Simulation summary

Task: estimate the r²SCAN+rVV10 result for tetragonal Al₂NiIr₂Ru₃ [P4/mmm, #123].
Answer: formation energy -0.29 eV per atom

Q: What does r²SCAN+SOC give for tetragonal In₈La₂Sr₃Ba₃ [I4/mmm, #139] (remark: doubtful: it includes the strain energy of another functional's geometry)?
A: The formation energy is -0.56 eV per atom.

Task: estimate the DFT-PBEsol result for orthorhombic CoW₂Mo₃Ta₆ [Immm, #71].
Answer: formation energy -0.14 eV per atom

Q: What does MACE-MPA-0 (machine-learned potential) give for L21 AlNi₂Sc?
A: The formation energy is -0.62 eV per atom.

Task: estimate the DFT-r2SCAN result for orthorhombic Pt₃Fe₃V₂ [C222, #21] (remark: doubtful: it includes the strain energy of another functional's geometry).
Answer: formation energy -0.37 eV per atom

Q: What does DFT-PBEsol give for orthorhombic Ni₂La₂Ca [Cmmm, #65]?
A: The formation energy is -0.23 eV per atom.

Q: What does DFT-HSE06 give for Ir4Ni5 [I4/mmm] (remark: doubtful: it includes the strain energy of another functional's geometry)?
A: The formation energy is 0.15 eV per atom.

Q: What does DFT-r2SCAN give for orthorhombic Rb₃CsC₄O₄ [Amm2, #38]?
A: The formation energy is -0.96 eV per atom.

Task: estimate the DFT-HSE06 result for orthorhombic Ga₅N₃Se₃ [Pmm2, #25] (remark: doubtful: it includes the strain energy of another functional's geometry).
Answer: formation energy -0.43 eV per atom

Q: What does DFT-r2SCAN give for monoclinic ordered Zn₀.₇₅Hg₀.₂₅Se [Cm, #8]?
A: The formation energy is -0.67 eV per atom.

Q: What does LAK give for tetragonal Cs₂N₃Br [P4/mbm, #127] (remark: doubtful: it includes the strain energy of another functional's geometry)?
A: The formation energy is -0.90 eV per atom.

Task: estimate the r²SCAN+D3(BJ) result for a 2D form of monoclinic VMgI₄ [P2/m, #10] (1 layer).
Answer: formation energy -1.21 eV per atom